Calculated properties

Bi4Te5Se in Cm, monoclinic; r2SCAN+rVV10; shear modulus 18 GPa; Young's modulus 46 GPa
KCuO2 in Cmcm, orthorhombic; HSE06 hybrid DFT; calculated least direct gap 3.40 eV; density 3.18 g/cm³; energy above competing phases -49 meV/atom
Cu3Ti-type Cu3Sn, (121) surface; r2SCAN meta-GGA; surface energy 1.07 J/m2
GeSi2O6 in C2/c; a fit to the RPA's screening (on r2SCAN's bands); inverse range of the screening 1.35 Å⁻¹